DFT results

| Crystal | Space group | Case | Method | Remark | Result |
|---|---|---|---|---|---|
| the reaction CH3C(O)CHC(CH2)O* → CH2C(O)CHC(CH2)O* + H* on Si-terminated PtSi(011) (axes b < a < c) | - | - | harmonic transition-state theory on RPBE//rev-vdW-DF2 | the barrier may be too low, as DFT didn't follow the whole path | log10 of the forward rate constant in s⁻¹ at 200 °C 4.7; log10 of the forward rate constant in s⁻¹ at 300 °C 6.0; log10 of the forward rate constant in s⁻¹ at 400 °C 6.9; log10(k_rev/s⁻¹) at 300 °C, per site at unit coverages 4.9 |
| reaction H2O + SiF3(OB(OH)2) → B(OH)3 + SiF3(OH) in aqueous solution | - | non-ionized species at 1 mol·L⁻¹ in pure water, solvent not modeled explicitly | r²SCAN-D4/SMD//B3LYP-D4 | checked against only a few measurements | G(products) − G(reactants) at 25 °C -15.1 kJ/mol |
| alpha-quartz SiO2 | P3221 | phosphorus-fluorine pair (P_Si–F_O), q = 0, point group C1 | RPBE at r²SCAN's lattice | - | average P–O bond length over 3 bonds to the defect P 1.647 Å; bond length r(F–Si) in the defect centre 1.591 Å |
| InGaZnO4 | P2/m | nitrogen-aluminum pair (N_O–Al_Zn), Ga and Zn ordered in rows, charge +1, spin 1/2, on the O site with 2 Ga and 2 Zn at a mean 2.03 Å, about Cs symmetry, nucleus: Al with 4 O at 1.79 to 2.22 Å and 1 N at 1.91 Å, part of the defect, 1.91 Å from the atom with the most spin | HSE06 | - | quadrupole coupling constant C_Q(²⁷Al) 6.42 MHz; asymmetry of the EFG tensor 0.24; integrated spin magnetization in the atom's Voronoi volume -0.005 electrons; l = 0 projected spin population in the atom's PAW sphere -0.004 electrons; spin-up minus spin-down p occupation in the atom's PAW sphere -0.005 electrons; d-projected spin magnetization within the atom's PAW sphere 0.001 electrons |